Calculated properties

When H2 adsorbed on a full inhibitor layer of 3-hexyne (bound by hexyne → C6H9* + ½ H2; 2.7 per nm²) on bare Cu(111) surface (1.48 nm² supercell) is calculated with r2SCAN+rVV10 (remark: this method missed its lab check on layers' densities and losses), the molecular adsorption energy (negative if bound) is -0.06 eV.
We ran rev-vdW-DF2//r2SCAN+rVV10 on MoO2Cl2 adsorbed on a full inhibitor layer of acetic acid (bound by AcOH → C2H3O2* + ½ H2; 7.6 per nm²), less one molecule per cell, on bare Ru(0001) surface (1.57 nm² supercell) (remark: not checked against measurements; the adsorbed precursor is ionized, so this holds only at about one per cell) and found that its molecular adsorption energy (negative if bound) is -0.62 eV.
When HfCl4 adsorbed on a full inhibitor layer of (dimethylamino)trimethylsilane (bound by SiMe3(NMe2) → SiC4H12N* + CH3*; 0.9 per nm²) on bare amorphous Al2O3 (1.11 nm² cell) is calculated with rev-vdW-DF2//r2SCAN+rVV10 (remark: not checked against measurements; includes a rearrangement of the surface; one patch of a glass that a learned potential made), the molecular adsorption energy (negative if bound) is -2.10 eV.
We ran r2SCAN+rVV10 on tricarbonyl(trimethylenemethane)ruthenium adsorbed on a full inhibitor layer of butanethiol (bound by BuSH + OH* → C4H9S* + H2O; 2.7 per nm²) on amorphous TiO<sub>2</sub> with 4.1×10¹⁴ OH/cm² (1.46 nm² supercell) (remark: not checked against measurements; one patch of a glass that a learned potential made) and found that its molecular adsorption energy (negative if bound) is -0.76 eV.
We ran HSE06-D3(BJ)//r2SCAN+rVV10 on MoOF4 adsorbed on β-Si<sub>3</sub>N<sub>4</sub>(0001) surface with OH and NH densities of 6.0 and 6.0 nm⁻², respectively (1.50 nm² supercell) (remark: not checked against measurements; includes a surface proton's move; the slab has a lower form) and found that its molecular adsorption energy (negative if bound) is -1.15 eV.
We ran optB88-vdW//r2SCAN+rVV10 on HfCl4 adsorbed on a full inhibitor layer of bis(dimethylamino)dimethylsilane (bound by SiMe2(NMe2)2 + H* → SiC4H12N* + C2H7N; 2.1 per nm²), less one molecule per cell, on amorphous SiO<sub>2</sub> with 4.1×10¹⁴ OH/cm² (1.45 nm² supercell) (remark: not checked against measurements; one patch of a glass that a learned potential made; the reference layer relaxed to a lower form; the slab has a lower form) and found that its molecular adsorption energy (negative if bound) is -1.07 eV.
We ran optB88-vdW//r2SCAN+rVV10 on HfCl4 adsorbed on a full inhibitor layer of acetic acid (bound by AcOH → C2H3O2* + ½ H2; 7.4 per nm²) on bare W(110) surface (1.48 nm² supercell) (remark: not checked against measurements) and found that its molecular adsorption energy (negative if bound) is -1.00 eV.
We ran optB88-vdW//r2SCAN+rVV10 on MoO2Cl2 adsorbed on a full inhibitor layer of butylamine (bound by BuNH2 → C4H10N* + ½ H2; 5.9 per nm²) on bare Mo(110) surface (1.54 nm² supercell) (remark: not checked against measurements; it binds more strongly between the inhibitors; the adsorbed precursor is ionized, so this holds only at about one per cell) and found that its molecular adsorption energy (negative if bound) is -0.78 eV.
We ran optB88-vdW//r2SCAN+rVV10 on H2 adsorbed on amorphous HfO<sub>2</sub> with 6.7 OH nm⁻² after the reaction O-H* + MoO<sub>2</sub>Cl<sub>2</sub> → O-MoO<sub>2</sub>Cl* + HCl (1.19 nm² supercell) (remark: not checked against measurements; one patch of a glass that a learned potential made) and found that its molecular adsorption energy (negative if bound) is -0.13 eV.